We ran r2SCAN-D4//ωB97X-D3(BJ) on the gas-phase dissociation SnH(OH)3 → Sn(OH)3 + H (remark: not checked against measurements) and found that its D_0 is 2.85 eV.
We ran ωB97M-V//ωB97X-D3(BJ) on (CH2SiH3)2 → CH2SiH3 + CH2SiH3 (gas phase) (parent molecule: 1,4-disilabutane) (remark: not checked against measurements) and found that its D_0 is 3.54 eV.
We ran r2SCAN-D4//ωB97X-D3(BJ) on the gas-phase dissociation RhMeF2 → RhMeF + F (remark: not checked against measurements) and found that its D_0 is 4.43 eV.
We ran CCSD(T)//ωB97X-D3(BJ) on the gas-phase dissociation W(O)Me → WO + CH3 (remark: not checked against measurements; a ground state's spin is unsure) and found that its D_0 is 2.53 eV.